First-principles data

crystal, case, method, remark, Ti 2p3/2 relative binding energy (substrate line set to zero) [eV]
bare C54-TiSi2(001), "surface Ti atom (bonded to 8 Si, and to C of the adsorbate; 0.1 Å below the adsorbate-free surface's top heavy atom; one of 2 alike) beside intact adsorbed CF, coverage 0.64 per nm²", RPBE ΔSCF on r2SCAN+rVV10 geometries, "its lab check passed, but had no case like this; the thin slab distorts; the surface is metastable, as it has a lower form; at best metastable, as a reacted form is lower", 0.40
"hydroxylated anatase TiO2(001), with 4.7 terminal OH per nm²", "surface Ti atom (bonded to 5 O, and to O of the adsorbate; 1.6 Å below the adsorbate-free surface's top heavy atom) beside the adsorbed product of the step O-Ti(NMe2)3* + O3 → O-Ti(NMe2)2(NMeCH2-OOOH)* (earlier: Ti(NMe2)4 binds at O-H and loses NMe2 as HNMe2), coverage 0.78 per nm²", PBEsol ΔSCF on r2SCAN+rVV10 geometries, "its lab check passed, but had no case like this; the real surface's full reconstruction is left out; the product may have lower forms; less sure, as electrons probably drifted into a level that the hole pulls down; less sure for a transition metal in a compound", 0.04